Simulation summary

r2SCAN meta-GGA predicts that the Al_Mo-B_i pair in Mo in Im-3m, No. 229 (1.96 Å pair in a 108-site cell, 4 host atoms common to both first shells, B–Mo coordination number 5) (remark: not checked against measurements; too high if a lone guest has a lower form; the interaction reaches far, so further shells and periodic images may matter) has a binding energy (positive for attraction) of 0.354 eV.